Computed values

| Crystal | Case | Method | Remark | Lowest-energy charge state with the Fermi level at the Si0.75Ge0.25 valence band edge [e] | Thermodynamically stable charge state at EF = E_CBM in Si0.75Ge0.25 [e] |
|---|---|---|---|---|---|
| Si vacancy with added 2 H near the interface of pseudomorphic Si0.75Ge0.25 on Si(001) | located in Si, interface 1 at a distance of 3.4 Å | TASK | one site in one model; shallow levels aren't counted | 0.00 | -1 |
| O vacancy with added H near the interface of SiO2 on Si0.75Ge0.25(110) strained to Si | at a depth of 0.3 Å in amorphous SiO2 from interface 1 | hybrid DFT (HSE06) | one site in one model; shallow levels aren't counted | 1 | -1 |